TiN(100) (clean surface), reaction RuCp2 → C10H9Ru* + H* (by C-H scission, with the H going to the surface's N; RuCp2 = bis(cyclopentadienyl)ruthenium) at a full inhibitor layer of butanethiol (bound by BuSH → C4H9S* + ½ H2; 5.6 per nm²), less one molecule per cell,, 1.78 nm² surface unit cell
functional: optB88-vdW//r2SCAN+rVV10
remark: not checked against measurements; a higher saddle may lie on the way; an unconfirmed saddle; other bonds change too; the reference layer relaxed to a lower form
ETS − E(separated reactants): 3.23 eV
Ea from the adsorbed state: 3.90 eV
ΔETS, inhibited minus uninhibited surface, each at its best site: 2.92 eV

noncrystalline SiO2 with a surface Si-CH3 concentration of 4.1 per nm², reaction C-H* + RuO4 → C-(RuO4·H)*, 1.45 nm² surface unit cell
functional: rev-vdW-DF2//r2SCAN+rVV10
remark: r2SCAN+rVV10 missed its lab check on barriers; may include the release of crowding strain; one patch of a glass that a learned potential made; the slab may have a lower form
ETS − E(separated reactants): 0.89 eV

NH2/NH-terminated amorphous Si3N4 (4.3 NH2/nm², 4.3 NH/nm²), reaction [C11H19O2]* + HfCl4 → Cl* + [C11H19O2]HfCl3 at a full inhibitor layer of 2,2,6,6-tetramethyl-3,5-heptanedione (enol) (bound by Hthd + NH2* → C11H19O2* + NH3; 1.7 per nm²), less one molecule per cell,, 1.16 nm² surface unit cell
functional: r2SCAN+rVV10
remark: not checked against measurements; its edge-sharing tetrahedra may be unusually reactive; one patch of a glass that a learned potential made; the reference layer relaxed to a lower form; the slab has a lower form
ETS − E(separated reactants): 0.56 eV
Ea from the adsorbed state: 2.51 eV
ΔE, separated reactants → adsorbed products: -1.52 eV
net reaction energy with reactants and products at infinite separation: -0.54 eV

amorphous Al2O3 with 7.2 OH per nm², reaction O-H* + Ru(C6H6)(chd) → O-Ru(C6H6)(chd·H)* (Ru(C6H6)(chd) = (benzene)(1,3-cyclohexadiene)ruthenium), 1.11 nm² cell
functional: HSE06-D3(BJ)//r2SCAN+rVV10
remark: r2SCAN+rVV10 missed its lab check on barriers; a lower path may exist; one patch of a glass that a learned potential made; other bonds change too; the slab has a lower form
ETS − E(separated reactants): -0.10 eV

Zr2Al2O7 in the amorphous state, reaction Al-O + H2O → Al-OH + H-O of one molecule with one Al-O bond, one representative bond, r = 2.08 Å, attacked atom Al (neighbors O ×5), leaving atom O (neighbors Al ×2, Zr ×2, angles to the bond 91°/94°/109°)
functional: r2SCAN on r2SCAN+rVV10 geometries
remark: barely checked against measurements; a learned potential made the glass; other bonds change too; probably about 0.2 eV too low, to judge by coupled cluster on molecules; the search is unsure in glasses with a metal
E(TS) − E(free molecule) − E(empty glass): 1.83 eV
reaction barrier measured from the molecule's most stable state beside the bond: 0.69 eV

amorphous InGaZnO4 with 6.9 OH per nm², reaction [C4H9S]* + Hf(NMe2)4 → NMe2* + [C4H9S]Hf(NMe2)3 (Hf(NMe2)4 = tetrakis(dimethylamido)hafnium) at a full inhibitor layer of butanethiol (bound by BuSH + OH* → C4H9S* + H2O; 5.2 per nm²), less one molecule per cell,, 1.16 nm² cell
functional: r2SCAN+rVV10
remark: not checked against measurements; from a constrained structure, not a true saddle; one patch of a glass that a learned potential made; the slab has a lower form
ETS − E(separated reactants): 0.88 eV
Ea from the adsorbed state: 1.54 eV

x = 1.5 composition of a-SiOₓ modeled by Si44O66, reaction Si-Si + NH3 → Si-NH2 + H-Si of one molecule with one Si-Si bond, reaction at one typical bond 2.29 Å long, with 2 O and 2 Si around the attacked silicon and 1 O and 3 Si around the outgoing one, whose remaining bonds lie 101°, 104° and 110° from the reacting bond
functional: PBE0-D3(BJ) on r2SCAN+rVV10 geometries
remark: barely checked against measurements; the glass is a bond-switching model; other bonds change too; probably about 0.2 eV too low, to judge by coupled cluster on molecules
E(TS) − E(free molecule) − E(empty glass): 2.79 eV
reaction barrier measured from the molecule's most stable state beside the bond: 3.38 eV

amorphous HfO2 with 6.7 OH per nm², reaction O-H* + MoO2Cl2 → O-MoO2Cl* + HCl at a full inhibitor layer of butanethiol (bound by BuSH + OH* → C4H9S* + H2O; 3.3 per nm²), 1.19 nm² cell
functional: optB88-vdW//r2SCAN+rVV10
remark: not checked against measurements; one patch of a glass that a learned potential made; the top may be a constrained point on the way into the layer
ETS − E(separated reactants): -0.32 eV
ΔETS, inhibited minus uninhibited surface, each at its best site: 0.64 eV

bare W(110), reaction Mo(NtBu)2(NMe2)2 → Mo(NtBu)2(NMe2)* + NMe2* (Mo(NtBu)2(NMe2)2 = bis(tert-butylimido)bis(dimethylamido)molybdenum) at a full inhibitor layer of butanal (bound by butanal → C4H7O* + ½ H2; 4.0 per nm²), less one molecule per cell,, 1.48 nm² cell
functional: rev-vdW-DF2//r2SCAN+rVV10
remark: not checked against measurements; the inhibitors move aside, over an unknown barrier
ETS − E(separated reactants): 1.15 eV
Ea from the adsorbed state: 2.03 eV
ΔETS, inhibited minus uninhibited surface, each at its best site: 5.90 eV
ΔE, separated reactants → adsorbed products: -0.21 eV

bare Cu(111) surface, reaction [C5H4N]* + Hf(OtBu)4 → OtBu* + [C5H4N]Hf(OtBu)3* (Hf(OtBu)4 = tetrakis(tert-butoxo)hafnium) at a full inhibitor layer of pyridine (bound by pyridine → C5H4N* + ½ H2; 4.7 per nm²), less one molecule per cell,, 1.48 nm² surface unit cell
functional: rev-vdW-DF2//r2SCAN+rVV10
remark: not checked against measurements; a surface atom is drawn up, over an unknown barrier; from a constrained structure, not a true saddle
ETS − E(separated reactants): 2.39 eV
Ea from the adsorbed state: 3.18 eV

amorphous MoO3 with 4.1 OH per nm² (a model of molybdenum's native oxide), reaction [C6H6N]* + MoCl5 → Cl* + [C6H6N]MoCl4 at a full inhibitor layer of aniline (bound by aniline + OH* → C6H6N* + H2O; 2.7 per nm²), less one molecule per cell,, 1.46 nm² cell
functional: optB88-vdW//r2SCAN+rVV10
remark: not checked against measurements; a structure isn't fully relaxed; an inhibitor lifts off the surface, over an unknown barrier; from a constrained structure, not a true saddle; its electronic state is in doubt; one patch of a glass that a learned potential made
ETS − E(separated reactants): -0.79 eV
Ea from the adsorbed state: 1.11 eV

a-SiCN:H with 39 at.% H (modeled as Si36N22C28H54), reaction Si-H + H2 → Si-H + H2 of one molecule with one Si-H bond, single typical site, bond length 1.48 Å, target Si coordination: 1 H, 1 N, 2 C, leaving H coordination: 1 Si
functional: r2SCAN+rVV10
remark: barely checked against measurements; the glass is a bond-switching model; other bonds change too; probably about 0.2 eV too low, to judge by coupled cluster on molecules
E(TS) − E(free molecule) − E(empty glass): 2.51 eV
reaction barrier measured from the molecule's most stable state beside the bond: 2.65 eV

amorphous Al2SiO5, reaction Si-O + HF → Si-F + H-O of one molecule with one Si-O bond, at one 1.57 Å bond picked for a low transition state, with the attacked Si bonded to 4 O, and the leaving O to 1 Si and 1 Al at an angle of 121° to the bond
functional: r2SCAN on r2SCAN+rVV10 geometries
remark: barely checked against measurements; a learned potential made the glass; other bonds change too; probably about 0.2 eV too low, to judge by coupled cluster on molecules; the search is unsure in glasses with a metal; the attacked bond doesn't fully break
E(TS) − E(free molecule) − E(empty glass): -0.09 eV
reaction barrier measured from the molecule's most stable state beside the bond: 0.10 eV

bare Ru(0001) surface, reaction RuO4 → RuO3* + O* at a full inhibitor layer of pyridine (bound by pyridine → pyridine*; 2.5 per nm²), 1.57 nm² surface unit cell
functional: rev-vdW-DF2//r2SCAN+rVV10
remark: not checked against measurements; an unconfirmed saddle; its electronic state is in doubt; other bonds change too
ETS − E(separated reactants): -2.56 eV
ΔETS, inhibited minus uninhibited surface, each at its best site: 1.97 eV

a-Ta2O5 with a surface OH coverage of 4.7 per nm², reaction O-H* + Ru(tmm)(CO)3 → O-Ru(CO)3(tmm·H)* (Ru(tmm)(CO)3 = tricarbonyl(trimethylenemethane)ruthenium) at a full inhibitor layer of acetylacetone (enol) (bound by Hacac + OH* → C5H7O2* + H2O; 3.1 per nm²), less one molecule per cell,, 1.27 nm² surface unit cell
functional: rev-vdW-DF2//r2SCAN+rVV10
remark: not checked against measurements; one patch of a glass that a learned potential made; the slab has a lower form
ETS − E(separated reactants): 0.52 eV
Ea from the adsorbed state: 1.29 eV
ΔETS, inhibited minus uninhibited surface, each at its best site: 0.18 eV
ΔE, separated reactants → adsorbed products: -0.29 eV

bare Mo(110) surface, reaction MoCl5 → MoCl4* + Cl* at a full inhibitor layer of methanesulfonic acid (bound by MeSO3H → CH3SO3* + ½ H2; 5.9 per nm²), less one molecule per cell,, 1.54 nm² surface unit cell
functional: r2SCAN+rVV10
remark: not checked against measurements; a higher saddle may lie on the way; an unconfirmed saddle; the reference layer relaxed to a lower form
ETS − E(separated reactants): -0.79 eV

amorphous Si4O5N2, reaction Si-N + HF → Si-F + H-N of one molecule with one Si-N bond, at one 1.71 Å bond picked as typical, with the attacked Si bonded to 1 O and 3 N, and the leaving N to 3 Si at angles of 113° and 119° to the bond
functional: r2SCAN on r2SCAN+rVV10 geometries
remark: barely checked against measurements; a learned potential made the glass; probably about 0.2 eV too low, to judge by coupled cluster on molecules; the attacked bond doesn't fully break
E(TS) − E(free molecule) − E(empty glass): 1.18 eV
reaction barrier measured from the molecule's most stable state beside the bond: 1.55 eV

amorphous WO3 with 4.1 OH/nm² (model of the native oxide on W), reaction O-H* + HfCl4 → O-HfCl3* + HCl at a full inhibitor layer of acetic acid (bound by AcOH + OH* → C2H3O2* + H2O; 3.4 per nm²), 1.46 nm² surface unit cell
functional: HSE06-D3(BJ)//r2SCAN+rVV10
remark: not checked against measurements; from a constrained structure, not a true saddle; one patch of a glass that a learned potential made
ETS − E(separated reactants): 0.30 eV
Ea from the adsorbed state: 1.76 eV
ΔETS, inhibited minus uninhibited surface, each at its best site: 1.16 eV

Al3O3N in the amorphous state, reaction Al-N + H2O → Al-OH + H-N of one molecule with one Al-N bond, one typical bond, r(Al–N) = 1.78 Å, CN(attacked Al) = 2 O + 2 N, CN(leaving N) = 4 Al, θ at N = 94°, 110°, 116° relative to the bond
functional: r2SCAN on r2SCAN+rVV10 geometries
remark: barely checked against measurements; a learned potential made the glass; other bonds change too; probably about 0.2 eV too low, to judge by coupled cluster on molecules; the search is unsure in glasses with a metal; the attacked bond doesn't fully break; a higher saddle may lie on the way
E(TS) − E(free molecule) − E(empty glass): 1.76 eV
reaction barrier measured from the molecule's most stable state beside the bond: 1.15 eV

amorphous TiO2 with 4.1 OH per nm², reaction O-[C4H12NSi]* + Ti(NMe2)4 → O-Ti(NMe2)3* + [C4H12NSi]NMe2* (Ti(NMe2)4 = tetrakis(dimethylamido)titanium) at a full inhibitor layer of bis(dimethylamino)dimethylsilane (bound by SiMe2(NMe2)2 + H* → SiC4H12N* + C2H7N; 2.0 per nm²), 1.46 nm² cell
functional: optB88-vdW//r2SCAN+rVV10
remark: not checked against measurements; from a constrained structure, not a true saddle; one patch of a glass that a learned potential made; the true top may be higher
ETS − E(separated reactants): 0.14 eV
Ea from the adsorbed state: 1.30 eV

Si(110) with every top Si atom bearing a single H, etch step I(g) → I (on its neighbour Si), with the surface's Si-Si parted (the first reaction of I• near the Si-Si chain bond of (*Si)(*SiH)2SiI), surface unit cell of 1.25 nm²
functional: HSE06-D3(BJ)//r2SCAN+rVV10 with a CCSD(T) cluster correction
remark: this method missed its lab check on barriers; a barrierless path may exist; another bond may react more easily; semilocal DFT tends to lower or remove radicals' barriers; without the halogen atom's spin-orbit coupling
transition-state energy vs. reactants at infinite separation: 0.02 eV

hydroxylated m-ZrO2(-111) with 4.5 × 10¹⁴ bridging OH/cm², reaction O-H* + Mo(NtBu)2(NMe2)2 → O-Mo(NtBu)(NHtBu)(NMe2)2* (Mo(NtBu)2(NMe2)2 = bis(tert-butylimido)bis(dimethylamido)molybdenum), 1.33 nm² surface unit cell
functional: ωB97M-V//r2SCAN+rVV10
remark: r2SCAN+rVV10 missed its lab check on barriers
ETS − E(separated reactants): -2.01 eV

organosilicate glass (SiCOH) with CH3/Si = 1/3 (Si30C10O55H30 model), reaction Si-O + H2 → Si-H + H-O of one molecule with one Si-O bond, one bond selected for low ETS, r = 1.62 Å, CN(attacked Si) = 4 O, CN(leaving O) = 2 Si, θ(Si–O–Si) = 122°
functional: r2SCAN on r2SCAN+rVV10 geometries
remark: barely checked against measurements; the glass is a bond-switching model; probably about 0.2 eV too low, to judge by coupled cluster on molecules
E(TS) − E(free molecule) − E(empty glass): 2.20 eV
reaction barrier measured from the molecule's most stable state beside the bond: 2.22 eV

amorphous silicon nitride with excess silicon and 13 at.% incorporated H (SiN:H, simulated as Si52N56H16), reaction Si-N + HF → Si-F + H-N of one molecule with one Si-N bond, 3 typical bonds, averaged
functional: r2SCAN+rVV10
remark: barely checked against measurements; the glass is a bond-switching model; probably about 0.2 eV too low, to judge by coupled cluster on molecules; many such bonds gave no path; at some sites the attacked bond doesn't fully break; at some sites a higher saddle may lie on the way
E(TS) − E(free molecule) − E(empty glass): 0.86 eV
reaction barrier measured from the molecule's most stable state beside the bond: 1.28 eV

Nb2O5 in the amorphous state, reaction Nb-O + H2O → Nb-OH + H-O of one molecule with one Nb-O bond, lowest-lying among such bonds considered
functional: r2SCAN on r2SCAN+rVV10 geometries
remark: barely checked against measurements; a learned potential made the glass; probably about 0.2 eV too low, to judge by coupled cluster on molecules; the search is unsure in glasses with a metal; the molecule may have easier ways to react; the attacked bond doesn't fully break
E(TS) − E(free molecule) − E(empty glass): -0.14 eV

bare Pt(111) surface, reaction Hf(NMe2)4 → C8H23HfN4* + H* (by C-H scission; Hf(NMe2)4 = tetrakis(dimethylamido)hafnium) at a full inhibitor layer of 3-hexyne (bound by hexyne → C6H9* + ½ H2; 3.0 per nm²), less one molecule per cell,, 1.67 nm² surface unit cell
functional: rev-vdW-DF2//r2SCAN+rVV10
remark: not checked against measurements
ETS − E(separated reactants): -0.36 eV
Ea from the adsorbed state: 0.54 eV
ΔETS, inhibited minus uninhibited surface, each at its best site: 2.41 eV
ΔE, separated reactants → adsorbed products: -0.81 eV